{"formula": "MnPbRbCl5", "sg": "C2/c, no. 15", "xc": "r2SCAN+U+rVV10", "occupied Mn 3d band centre relative to the VBM [eV]": -2.77, "number of electrons in occupied 3p states per Cl atom": 5.6, "occupied Cl 3p band centre relative to the VBM [eV]": -2.05}